Computed values

Compound & Symmetry & Theory & Remark & Result & experiment \\
\hline
Mg6Bi3Sb & R-3 & DFT (r2SCAN) & - & energy of formation -0.3 eV per atom & - \\
cubic GeV4S8 & - & r2SCAN+rVV10 & the magnetic order is undecided & largest atomic moment 1.33 μB; magnetisation 0.00 T & ordered moment 0.5 μB (for V, neutron diffraction) \\
Mn3CoRu4 & P-3m1 & DFT (r2SCAN) & - & bulk modulus 196 GPa & - \\
Co5Rh6Al5 & Pmma & DFT (PBEsol) & - & bulk modulus 220 GPa & - \\
In13P11S3 & P3 & r2SCAN+rVV10 & - & shear modulus 28 GPa; Young's modulus 72 GPa & - \\
Cu5RuO4 & Pmmm & DFT (r2SCAN) & - & energy of formation -0.4 eV per atom & - \\
Al4TaNb3O16 & Pm & hybrid DFT (HSE06) & - & calculated band gap 5.2 eV & - \\
Cr4B & Cmcm & DFT (r2SCAN) & - & density 6.62 g/cm³; energy above competing phases 19 meV/atom; cohesive energy 4.18 eV/atom; states at Fermi level 0.31 per eV per atom & Cr4B (D1f, orthorhombic, Fddd): density 6.24 g/cm³ (calculated from the unit cell) \\